First-principles data

* IrSn$_{2}$, (311)-oriented film, around 8 Å in thickness: hybrid DFT (HSE06) work function 4.6 eV
* (11$\bar{2}$0)-oriented ULa$_{2}$O$_{6}$ surface (P$\bar{3}$m1, trigonal), d$_{slab}$ = 7.8 Å: BLYP IP 4.6 eV
* RuTlOCl$_{4}$ (C2/m, monoclinic), two-dimensional (2D) nanosheet, number of layers: 1: DFT (LDA) (remark: doubtful) N(E) within ~0.2 eV of E$_{F}$ 0.408 states/eV per atom
* In$_{6}$P$_{3}$As$_{2}$Sb (P1, triclinic), neutral In vacancy defect (VIn) (site 6 of 6), 36-site supercell, all Δμ = 0 relative to the elemental phases: hybrid DFT (HSE06) (remark: doubtful: it includes the strain energy of another functional's geometry) ΔE$_{f}$ 3.2 eV
* NpSeO5 (P21/m), sheet, 1 layer: HISS CBM depth below vacuum 4.2 eV
* PdAsS (P213), (001) surface, 5.9 Å film: PBEsol+DMFT largest long-lived d-shell local moment in the paramagnetic state 0.034 Bohr magnetons, max. instantaneous d moment 0.872 Bohr magnetons, quasi-particle mass in units of the bare band mass 1.039
* ordered ZrBr$_{1.5}$Cl$_{1.5}$ (P$\bar{6}$2m, hexagonal), neutral Zr-on-Br antisite defect (ZrBr), supercell size: 24 atoms: r2SCAN+D3(BJ)+SOC calculated E$_{LUMO}$ − E$_{HOMO}$ 0.000 eV
* BaIrAs$_{2}$, (001)-oriented film, thickness ≈ 11 Å, indices referred to the ordered cell, Ni substituted for the outermost Ir: DFT-PBEsol work function 3.4 eV